{"compound": "BiBa2Rb2Sb", "space_group": "No. 115", "method": "PET-MAD-S 1.6 (machine-learned potential)", "wavenumber of the lowest-lying optical phonon at the Brillouin zone centre (negative if imaginary) [1/cm]": 27.05}
{"compound": "Si3GeC6", "space_group": "Cm", "system": "+0.75% biaxial strain in the (100) plane", "method": "DFT (PBEsol)", "wavenumber of the lowest-lying optical phonon at the Brillouin zone centre (negative if imaginary) [1/cm]": 157.6}
{"compound": "Ga2MgCa", "space_group": "No. 225", "method": "SevenNet-l3i5 (machine-learned potential)", "wavenumber of the lowest-lying optical phonon at the Brillouin zone centre (negative if imaginary) [1/cm]": 111.3}
{"compound": "Al2InP2As", "space_group": "No. 8", "method": "PET-OMAD-S (machine-learned potential)", "wavenumber of the lowest-lying optical phonon at the Brillouin zone centre (negative if imaginary) [1/cm]": 72.64, "direction-averaged lattice contribution to the thermal conductivity at 300 K [W/mK]": 19.69, "mean phonon thermal conductivity κph at 300 K, excluding phonon-isotope scattering [W/mK]": 19.72}
{"compound": "LaKPo2", "space_group": "No. 194", "method": "PET-MAD-S 1.6 (machine-learned potential)", "wavenumber of the lowest-lying optical phonon at the Brillouin zone centre (negative if imaginary) [1/cm]": 23.09}
{"compound": "Zn2LaMg2", "space_group": "No. 139", "system": "(110)-plane biaxial strain: -2%", "method": "r2SCAN meta-GGA", "wavenumber of the lowest-lying optical phonon at the Brillouin zone centre (negative if imaginary) [1/cm]": 96.68}
{"compound": "BiYMn2O6", "space_group": "No. 146", "system": "fixed Mg2YBiO6 cell", "method": "PET-OMat-S (machine-learned potential)", "wavenumber of the lowest-lying optical phonon at the Brillouin zone centre (negative if imaginary) [1/cm]": 111.9}
{"compound": "La2O", "space_group": "No. 186", "method": "MACE-MPA-0 (machine-learned potential)", "wavenumber of the lowest-lying optical phonon at the Brillouin zone centre (negative if imaginary) [1/cm]": 14.85}